LiCu2Ag2Zn4 (Immm) by DFT-LDA (remark: doubtful: it includes the strain energy of another functional's geometry) → mixing enthalpy with respect to I4/mmm LiAg<sub>4</sub>Zn<sub>4</sub> and I4/mmm LiCu<sub>4</sub>Zn<sub>4</sub> 25.07 meV atom⁻¹
LiCuAg3Zn4 (Imm2) by DFT-LDA (remark: doubtful: it includes the strain energy of another functional's geometry) → mixing enthalpy with respect to I4/mmm LiAg<sub>4</sub>Zn<sub>4</sub> and I4/mmm LiCu<sub>4</sub>Zn<sub>4</sub> 17.38 meV atom⁻¹